Calculated properties

gaseous ScOF, name: fluorooxoscandium by ωB97M-V//ωB97X-D3(BJ) -> Sc-centred 4s character of the orbital holding the additional electron in the structurally relaxed anion 60 %, Sc-centred 3d character of the orbital holding the additional electron in the structurally relaxed anion 8 %, contribution from outside the free atoms' occupied shells to the extra electron's orbital in the optimised anion 30 %, r_rms (added-electron orbital, anion at its optimized geometry) 2.5 Å
gaseous ScH(NHMe)2, name: hydridobis(methylamido)scandium by ωB97M-V//ωB97X-D3(BJ) -> Sc-centred 4s character of the orbital holding the additional electron in the structurally relaxed anion 32 %, Sc-centred 3d character of the orbital holding the additional electron in the structurally relaxed anion 30 %, contribution from outside the free atoms' occupied shells to the extra electron's orbital in the optimised anion 33 %, r_rms (added-electron orbital, anion at its optimized geometry) 2.5 Å
gaseous Sc(OMe)2, name: dimethoxoscandium by ωB97M-V//ωB97X-D3(BJ) -> Sc-centred 4s character of the orbital holding the additional electron in the structurally relaxed anion 64 %, Sc-centred 3d character of the orbital holding the additional electron in the structurally relaxed anion 18 %, contribution from outside the free atoms' occupied shells to the extra electron's orbital in the optimised anion 16 %, r_rms (added-electron orbital, anion at its optimized geometry) 2.6 Å